First-principles data

Cr at the Ir/TiN coincidence phase boundary with (111) planes facing each other and Ti-terminated TiN, substituting on the most open Ir site, one solute atom per 1.02 nm², matched at 16:13 surface cells, rotated by 13.9°, TiN strained by 0.8% and 0.8% / r²SCAN (remark: not checked against measurements; an idealized interface, with no sites tried inside the TiN) / E<sub>seg</sub> relative to a substitutional site in bulk Ir (negative if bound): 1.02 eV
Ta at the fcc Ir Σ7 (321)[-111] symmetric tilt GB, A = 0.83 nm² per solute / r²SCAN (remark: this method missed its lab check) / E<sub>seg</sub> at the most favorable segregation site, relative to a substitutional site in bulk Ir (negative if bound): -0.16 eV
P at the Ir/α-Al<sub>2</sub>O<sub>3</sub> coincidence phase boundary, (111) plane of Ir against the Al-terminated (0001) plane of α-Al<sub>2</sub>O<sub>3</sub>, one impurity atom per 0.77 nm², near-coincidence match of 3:1 surface cells, in-plane rotation 30°, misfit accommodated by straining Al<sub>2</sub>O<sub>3</sub> -1.1% and -1.1% / RPBE (remark: not checked against measurements; an idealized interface, with no sites tried inside the Al2O3; the cell's two interfaces act on each other across the thin layer) / E<sub>seg</sub> at the most favorable segregation site, relative to a substitutional site in bulk Ir (negative if bound): -1.20 eV
Pd at the Ir(111)/α-quartz SiO<sub>2</sub>(0001) coincidence interface with O-terminated SiO<sub>2</sub>, one impurity atom per 0.83 nm², near-coincidence match of 13:4 surface cells, in-plane rotation 13.9°, misfit accommodated by straining SiO<sub>2</sub> -0.4% and -0.4% / PBEsol (remark: not checked against measurements; an idealized interface, with no sites tried inside the SiO2; the partner has distorted) / E<sub>seg</sub> at the most favorable segregation site, relative to a substitutional site in bulk Ir (negative if bound): -0.88 eV
Co at the Ir(111)/N-terminated wurtzite AlN(000-1) coincidence interface, one impurity atom per 0.77 nm², near-coincidence match of 4:3 surface cells, in-plane rotation 30°, misfit accommodated by straining AlN 1% and 1% / RPBE (remark: not checked against measurements; an idealized interface, with no sites tried inside the AlN) / E<sub>seg</sub> at the most favorable segregation site, relative to a substitutional site in bulk Ir (negative if bound): -0.14 eV
interfacial W in coherently matched Ir(111)/Ru(0001), one solute per 0.77 nm² of interface, lattice-matched at 1:1 surface cells with a 0° twist, mismatch strain of 0.5% and 0.5% taken up by Ru / r²SCAN (remark: not checked against measurements; an idealized interface, with no sites tried inside the Ru) / E<sub>seg</sub> at the most favorable segregation site, relative to a substitutional site in bulk Ir (negative if bound): 0.18 eV